First-principles data

PaBrCl3 (C2/m) by r2SCAN+rVV10 => electron effective mass m* 14.00 mₑ
LiYSc4S8 (R3m) by r²SCAN => electron effective mass m* 0.71 mₑ
Tl2PbI2Cl2 (I4/mmm) by r2SCAN+rVV10 => electron effective mass m* 0.52 mₑ
Ba3Sr2CaS6 (C2/m) by r2SCAN+rVV10 => electron effective mass m* 0.44 mₑ
KAcTe2 (P63/mmc) by r2SCAN+rVV10 => electron effective mass m* 0.52 mₑ
SnGeMoO6 (P42nm) by r²SCAN => electron effective mass m* 8.30 mₑ
BaGdCuO2(BO3) (P4bm) by r²SCAN => electron effective mass m* 1.00 mₑ
BaMo2O3(PO4)(P2O7) (Cc) by r2SCAN+U => electron effective mass m* 11.00 mₑ
TlSO2Br (Pmmn) by r2SCAN+rVV10 => electron effective mass m* 0.89 mₑ
CrSbO4 (I41md) by r2SCAN+U => electron effective mass m* 0.39 mₑ
BaLaCrTiO6 (F-43m) by r2SCAN+U => electron effective mass m* 0.96 mₑ
CuMgCoO4 (Imma) by r2SCAN+U => electron effective mass m* 1.70 mₑ